HfW3C4 [C2/m, monoclinic]
functional: DFT (r2SCAN)
density of states within about 0.2 eV of the Fermi level: 0.325 states/eV per atom

Sc2Ir2O7 [Fd-3m, no. 227], substitutional Bi on the Ir site, 1 out of 8
functional: DFT-PBEsol
substitution energy: -0.18 eV

AuIn2 [Fm-3m], Y substituting for In, 1 in 16
functional: SOGGA
density of states within about 0.4 eV of the Fermi level: 0.348 states/eV per atom

In3AsSb2 (100) [Cmc21, orthorhombic], 8.7 Å slab
functional: DFT (r2SCAN)
mean distance to the nearest neighbour: 2.799 Å
distance between the film's outermost nuclei: 6.369 Å
shortest distance between two atoms: 2.665 Å

BaScCuTe3 [Cmcm], neutral Sc interstitial, 36-atom cell
functional: DFT-PBEsol
remark: doubtful: the moment doesn't fit the electron count, so bands are partly filled on this k-mesh
net spin moment of the cell: 1.175 μB
largest spin moment on one atom: 0.352 μB

CrPt2Au [P4/mmm, tetragonal]
functional: PBEsol+DMFT
largest lasting moment of a d shell in the paramagnet: 3.756 μB
largest instantaneous moment of a d shell: 3.946 μB

monoclinic BaCO3 [P21/m, monoclinic], neutral point defect Va(O) (site 1 of 2), 40 atoms/cell
functional: PBE0
theoretical widest gap near the Fermi level: 5.180 eV
theoretical gap between filled and empty levels: 5.180 eV

beta-cristobalite SiO2 [I-42d], Pd substituting for Si, 1 in 16
functional: r2SCANh
theoretical widest gap near the Fermi level: 2.992 eV
theoretical gap between filled and empty levels: 2.144 eV
net spin moment of the cell: 2 μB
largest spin moment on one atom: 0.950 μB
measured: undoped SiO2 (α-quartz, P3121): band gap 8.9 eV

Sn4OF6 [P212121]
functional: DFT-PBEsol
formation energy: -2.08 eV/atom

monoclinic HfO2 [P21/c], Mg substituting for Hf, 12.5% Mg
functional: rev-vdW-DF2
net spin moment of the cell: 2 μB
largest spin moment on one atom: 0.437 μB

MgY2Cu2 [P4/mbm], (100) surface, 3.8 Å film
functional: DFT (LDA)
remark: doubtful: it includes the strain energy of another functional's geometry
surface energy: 1.58 J/m2

Ti4Co3 [P63/m, hexagonal]
functional: SevenNet-0 (machine-learned potential)
elastic constant C44: 25.99 GPa
Poisson's ratio (Hill average): 0.417
longitudinal speed of sound in a polycrystal: 4.930 km/s
transverse speed of sound in a polycrystal: 1.857 km/s
elastic Debye temperature: 261.4 K

Nb2MoCu [P4/mmm, tetragonal], point defect Hf(Mo), 1 of 8 replaced
functional: DFT (r2SCAN)
substitution energy: 0.86 eV

FeSc2Ge2 [Immm]
functional: r2SCAN+rVV10
density of states within about 0.4 eV of the Fermi level: 0.688 states/eV per atom
spin polarisation near the Fermi level: -23.47 %
largest spin moment on one atom: 2.565 μB

Ca5MnP4 [Cm], (010) surface, 6.1 Å film
functional: r2SCAN+rVV10
remark: not the ground state
largest spin moment on one atom: 4.043 μB

Y2PtTe (11-20) [R-3m, rhombohedral], 10.2 Å slab
functional: HISS
density of states within about 0.2 eV of the Fermi level: 0.399 states/eV per atom